{"formula": "Rb2 S1 Sb2 Se3", "sg": "P1, no. 1", "xc": "HSE06", "calculated widest gap near the Fermi level [eV]": 2.221, "calculated gap between filled and empty levels [eV]": 2.221}
{"formula": "chalcopyrite ZnSnN₂ (110)", "case": "film 5.0 angstroms in thickness", "xc": "HSE12", "electron affinity [eV]": 4.3}
{"formula": "Ga1 In3 O8 Sr2", "sg": "R-3m, no. 166", "xc": "r²SCAN", "remark": "doubtful", "hole mass (harmonic mean over directions) [m_e]": 1.951}
{"formula": "Ga7As5Sb2", "sg": "Imm2", "case": "neutral As vacancy (site 1 of 3), 28-atom cell, from the pure elements", "xc": "MS1", "remark": "doubtful: it includes the strain energy of another functional's geometry", "defect formation energy [eV]": 3.1}